Q: What does HSE06 give for AcAgS2 (space group R-3m)?
A: The calculated minimum direct band gap is 4.09 eV.

Task: estimate the HSE06 result for Yb2Si2O7 (space group C2/m).
Answer: calculated minimum direct band gap 4.80 eV

Task: estimate the r2SCAN+U result for Lu2Mn2O5 (space group P-3m1).
Answer: calculated minimum direct band gap 2.21 eV

Q: What does HSE06 give for LiKO₂ (space group Pmmn)?
A: The calculated minimum direct band gap is 4.50 eV.

Task: estimate the HSE06 result for SnHgRb₂ (space group Cmcm).
Answer: calculated minimum direct band gap 0.64 eV and calculated SOC-corrected band gap 0.50 eV

Task: estimate the HSE06 result for ScLuCl₄ (space group P-3m1).
Answer: calculated minimum direct band gap 1.47 eV

Q: What does r2SCAN give for Al₂GaCuO₅ (space group P2₁/m)?
A: The calculated minimum direct band gap is 1.79 eV.

Task: estimate the HSE06 result for HgZnF4 (space group C2/c).
Answer: calculated minimum direct band gap 4.04 eV and calculated SOC-corrected band gap 3.76 eV

Q: What does HSE06 give for Lu2Cr7N9 (space group C2/m)?
A: The calculated minimum direct band gap is 2.08 eV, the D_calc is 7.88 g/cm³ and the E_compound − E_competing phases is 64 meV atom⁻¹.

Q: What does r2SCANh give for needle-like HfSrSe₃?
A: The calculated minimum direct band gap is 1.09 eV, the calculated SOC-corrected band gap is 1.04 eV, the D_calc is 6.45 g/cm³ and the E_compound − E_competing phases is 16 meV atom⁻¹.

Q: What does r2SCAN give for NbCu₃BaO₅ (space group P-1)?
A: The calculated minimum direct band gap is 1.65 eV.

Q: What does r2SCAN give for FeMn₂F₆ (space group P4₂/mnm)?
A: The calculated minimum direct band gap is 1.27 eV.